At the LDA level, GaAg2Y8 (110) (space group C2/m) (9.8 Å film) shows a near-Fermi-level density of states (DOS, window half-width ≈ 0.2 eV) of 1.332 states/eV per atom.
According to PBEsol, Ni4Pd2Co (space group R3m) has a near-Fermi-level density of states (DOS, window half-width ≈ 0.2 eV) of 1.459 states/eV per atom, a spin polarization near the Fermi level of -73.81 % and a maximum site-projected spin moment of 1.841 μ_B.
At the SCAN+rVV10 level, Zn3NiZr4 (110) (space group P4/mmm) (11.5 Å film) shows a near-Fermi-level density of states (DOS, window half-width ≈ 0.2 eV) of 0.964 states/eV per atom.
According to SOGGA, Ag4Au4Pt (100) (space group I4/mmm) (8.5 Å film) has a near-Fermi-level density of states (DOS, window half-width ≈ 0.2 eV) of 0.306 states/eV per atom.
According to HISS+SOC, PtIrSi (110) (space group F-43m) (11.9 Å film) has a near-Fermi-level density of states (DOS, window half-width ≈ 0.2 eV) of 0.282 states/eV per atom.
According to MS-PBEl, a (001) thin film of TiZrSi (about 7 Å thick (on the ordered crystal's own axes), with Hf for the outermost Zr) has a near-Fermi-level density of states (DOS, window half-width ≈ 0.2 eV) of 0.920 states/eV per atom.
At the r2SCAN level, the (110) surface of Ge5Te6 (space group C2/m) (5.8 Å film) (remark: doubtful: the cells may differ in a second way, such as a distortion that only some of them made, so their differences needn't come from the stated change) shows a near-Fermi-level density of states (DOS, window half-width ≈ 0.2 eV) of 0.425 states/eV per atom.
At the PBEsol level, CoRu2Mo (space group P-6m2) shows a near-Fermi-level density of states (DOS, window half-width ≈ 0.2 eV) of 1.079 states/eV per atom, a Fermi-surface average of vF of 3.768 10⁵ m/s, a spin polarization near the Fermi level of 0.81 %, a G_Hill of 134.6 GPa, a polycrystalline Young's modulus (Hill) of 349.2 GPa and an elastic tensor component C11 of 459.6 GPa.
According to HSE12s, MoW2Ge3Si3 (110) (space group I4mm) (9.2 Å film) has a near-Fermi-level density of states (DOS, window half-width ≈ 0.2 eV) of 0.380 states/eV per atom.
According to LDA, Al3Ni2Pd (space group P4/mmm) has a near-Fermi-level density of states (DOS, window half-width ≈ 0.2 eV) of 0.389 states/eV per atom.
According to LDA, Fe2Sr2BaO6 (101) (space group I4/mmm) (11.3 Å film) (remark: not the ground state) has a near-Fermi-level density of states (DOS, window half-width ≈ 0.2 eV) of 0.442 states/eV per atom, a spin polarization near the Fermi level of -54.26 % and a maximum site-projected spin moment of 3.698 μ_B.
According to BEEF-vdW, a (100) film of SrPd2P4 (about 10 Å thick (on the ordered crystal's own axes), with Sb for the outermost P) (remark: doubtful) has a near-Fermi-level density of states (DOS, window half-width ≈ 0.2 eV) of 0.170 states/eV per atom.
According to MS-PBEl, Co4LaB4 (001) (space group P42/n) (7.5 Å film) has a near-Fermi-level density of states (DOS, window half-width ≈ 0.2 eV) of 0.590 states/eV per atom.
According to r2SCAN, WTi2ZrN2 (010) (space group Amm2) (3.5 Å film) has a near-Fermi-level density of states (DOS, window half-width ≈ 0.2 eV) of 0.902 states/eV per atom.
According to HSEsol, Pd3Ti (100) (space group I4/mmm) (5.8 Å film) has a near-Fermi-level density of states (DOS, window half-width ≈ 0.2 eV) of 0.618 states/eV per atom.
At the PBEsol level, Pd2HfSr (space group P4/mmm) shows a near-Fermi-level density of states (DOS, window half-width ≈ 0.2 eV) of 0.599 states/eV per atom and a Fermi-surface average of vF of 4.656 10⁵ m/s.
According to LDA, a sheet of SbSe (space group C2/m) (2 layers) has a near-Fermi-level density of states (DOS, window half-width ≈ 0.2 eV) of 0.093 states/eV per atom.
According to AM05, SnPd7P2 (110) (space group Fmmm) (4.0 Å film) (remark: doubtful) has a near-Fermi-level density of states (DOS, window half-width ≈ 0.2 eV) of 0.471 states/eV per atom.
According to LDA, a (100) film of YMnPdSi2 (about 8 Å thick) has a near-Fermi-level density of states (DOS, window half-width ≈ 0.2 eV) of 0.988 states/eV per atom, a spin polarization near the Fermi level of -27.31 % and a maximum site-projected spin moment of 3.000 μ_B.
According to PBEsol, Sn3Ir2 (010) (space group C2/c) (12.0 Å film) has a near-Fermi-level density of states (DOS, window half-width ≈ 0.2 eV) of 0.399 states/eV per atom.
At the PBEsol level, Ga3CuIr4 (100) (space group I4/mmm) (8.5 Å film) shows a near-Fermi-level density of states (DOS, window half-width ≈ 0.2 eV) of 0.589 states/eV per atom.
At the HISS level, IrMn5 (space group P-62m) shows a near-Fermi-level density of states (DOS, window half-width ≈ 0.2 eV) of 0.663 states/eV per atom.
At the HSE06 level, Ni6Sc2B (111) (space group Fm-3m) (4.3 Å film) shows a near-Fermi-level density of states (DOS, window half-width ≈ 0.2 eV) of 0.269 states/eV per atom.
According to LDA, the (110) surface of MoNi2Cu (space group P4/mmm) (3.7 Å film) has a near-Fermi-level density of states (DOS, window half-width ≈ 0.2 eV) of 1.350 states/eV per atom.